DFT results

Crystal & Space group & Theory & Energy of mixing ΔE_mix (reference states: Sn3O4 and Pb3O4, both in space group P21/c) [meV per atom] \\
\hline
SnPb5O8 & P-1 & r2SCAN+rVV10 & -108.3 \\